DFT results

r2SCAN predicts that calcium magnesium zinc oxide (CaMg14ZnO16) (P4/mmm) has a maximum polar-mode LO frequency ω_LO of 730 1/cm.

r2SCAN + SOC predicts that hole carriers in cuprostibite (Cu2Sb) (remark: The undoped crystal's own electrons and holes change the coefficient by 10 μV/K or more up to 10²¹ per cm³ at 300 K, up to 10²¹ at 600 K and up to 10²¹ at 900 K, and the second set's often at heavier doping and lower temperature too. Those values hang on the overlap, and on giving electrons and holes the same relaxation time. r2SCAN can close a real gap) has a thermopower at room temperature for a doping level of 1e+18 cm⁻³ of 2 μV/K, a thermopower at room temperature for a doping level of 1e+19 cm⁻³ of 2 μV/K, a thermopower at room temperature for a doping level of 1e+20 cm⁻³ of 2 μV/K and a thermopower at room temperature for a doping level of 1e+21 cm⁻³ of 2 μV/K.

r2SCAN gives K3V(O2)4 (I-42m) a maximum polar-mode LO frequency ω_LO of 945 1/cm.

r2SCAN predicts that iron aluminum silicide (Fe3Al2Si4) (Cmcm) (at T = 600 K) has a κ_ph ∥ a of 4.9 W/m-K, a lattice contribution to the b-axis thermal conductivity of 3.5 W/m-K and a c-axis lattice thermal conductivity of 4.2 W/m-K.

r2SCAN gives delta-Al(OH)3 an isochoric specific heat capacity (298 K) of 1.06 kJ/(kg K).

r2SCAN+rVV10 gives aluminum sulfide (Al2S3) (Cmc2_1) (remark: without LO-TO splitting) a maximum zone-center phonon frequency (no LO-TO splitting) of 517 1/cm.

r2SCAN gives LaS2 (Pnma) an isochoric specific heat capacity (298 K) of 0.340 kJ/(kg K).

r2SCAN predicts that BaAl(BO3)F2 (P-62c) (at T = 600 K) has a force from third-order IFCs as % of that from second-order IFCs at classical thermal displacements of 20, a percentage contribution of four-phonon processes to the scattering of heat-carrying phonons of 20 and a tunnelling contribution as a percentage of thermal conductivity of 22.